Simulation summary

We ran MACE-MPA-0 (machine-learned potential) on Rh4Ir5CoLa2 in Immm (remark: doubtful: the cell and its end members may not have kept one structure) and found that its energy of mixing from LaIr3Rh2 and LaCo3Rh2 in the P6/mmm structure is -13.00 meV/atom.